Calculations on CaNa2SiSTe3 [Cm] with evGW@r2SCAN yield a calculated band gap of 2.8 eV.
With mBEEF, we obtain for BaBe2P2 [I4/mmm] an atomic volume of 18 Å3/atom.
Calculations on RbCsAgAu3P2 [Cm] with DFT-PBEsol (remark: doubtful) yield a low-frequency dielectric constant of 16.
With BEEF-vdW, we obtain for D022 TaNi3 [I4/mmm] (-3.6% biaxial strain in the (001) plane, other dimensions held) a calculated band gap of 0.0 eV.
With DFT-PBEsol, we obtain for Zn4InGaO7 [P63/mmc] (-2.4% (0001) biaxial strain) (remark: doubtful) a mean electronic dielectric constant ε∞ of 4.754 and a long-wavelength index of refraction (isotropic average) of 2.180.
Calculations on Cr3Si [Fm-3m] (on the lattice of Co3Si) with r2SCAN+rVV10 (remark: doubtful) yield a magnetization M of 0.5 μB per atom.
With SevenNet-l3i5 (machine-learned potential), we obtain for LaSc3 [P-6m2] a polycrystalline shear modulus in the Voigt-Reuss-Hill approximation of 14.22 GPa, a VRH Young's modulus of 37.99 GPa, a single-crystal elastic constant C11 of 53.82 GPa, a single-crystal elastic constant C12 of 26.61 GPa, a single-crystal elastic constant C13 of 28.22 GPa and a single-crystal elastic constant C33 of 79.38 GPa.
Calculations on Li2PdSb [F-43m] with HSEsol yield an electronic density of states near the Fermi level (within about 0.2 eV) of 0.260 states/eV per atom and a mean magnitude of the group velocity on the Fermi surface of 9.618 10⁵ m/s.